{"formula": "Mo2CoNi", "sg": "I4/mmm", "xc": "HSE", "DOS within ~0.4 eV of EF [states/eV per atom]": 0.527, "spin polarisation in the vicinity of the Fermi level [%]": 20.19, "largest on-site spin moment [μB]": 1.755}
{"formula": "V8Pd", "sg": "I4/mmm", "xc": "r²SCAN", "DOS within ~0.4 eV of EF [states/eV per atom]": 1.086}
{"formula": "Bi3SeS3", "sg": "P21/m", "case": "N substituting for Se, 1 in 4", "xc": "r²SCAN+D3(BJ)", "DOS within ~0.4 eV of EF [states/eV per atom]": 0.160}
{"formula": "Au3PdV4Ti8", "sg": "Cm", "xc": "r²SCAN", "DOS within ~0.4 eV of EF [states/eV per atom]": 0.911, "excess enthalpy over a mechanical mixture of Ama2 Ti2VAu and Ama2 Ti2VPd [meV per atom]": -1.641}
{"formula": "Al3Ni2", "sg": "I4/mmm", "xc": "AM05", "DOS within ~0.4 eV of EF [states/eV per atom]": 0.275}
{"formula": "Pd2Au", "sg": "I4/mmm", "case": "Cd substituting for Au, 1 in 9", "xc": "HSE", "DOS within ~0.4 eV of EF [states/eV per atom]": 0.661}
{"formula": "Mg2RhIn3", "sg": "Pmma", "case": "neutral In vacancy (8-fold site), 24-atom cell", "xc": "v2-sregTM", "DOS within ~0.4 eV of EF [states/eV per atom]": 0.427}
{"formula": "SrAgIn2", "sg": "Cmcm", "case": "neutral Ag-on-In antisite, 32-atom cell", "xc": "optPBE-vdW", "DOS within ~0.4 eV of EF [states/eV per atom]": 0.429}
{"formula": "SrLa5In6", "sg": "Immm", "case": "neutral La-on-In antisite (next to 6 In, 6 La and 2 Sr), 24-atom cell", "xc": "HSE", "DOS within ~0.4 eV of EF [states/eV per atom]": 0.609}
{"formula": "Zr3NO", "sg": "R-3", "case": "neutral interstitial zirconium, calculated in a cell of 30 atoms", "xc": "HSEsol", "DOS within ~0.4 eV of EF [states/eV per atom]": 0.326}
{"formula": "Hf4N3", "sg": "R3m", "case": "titanium atom occupying a hafnium lattice site (site 2 of 4), 1 in every 16 substituted", "xc": "GGA-PBEsol", "DOS within ~0.4 eV of EF [states/eV per atom]": 0.427, "spin polarisation in the vicinity of the Fermi level [%]": -0.38, "largest on-site spin moment [μB]": 0.011}
{"formula": "Ni9FeZr2", "sg": "P4/mmm", "case": "neutral vacant nickel site (site 1 of 4), calculated in a cell of 48 atoms", "xc": "r²SCAN+rVV10", "DOS within ~0.4 eV of EF [states/eV per atom]": 0.389, "spin polarisation in the vicinity of the Fermi level [%]": -41.12, "net spin magnetic moment per cell [μB]": 20.55, "largest on-site spin moment [μB]": 3.348}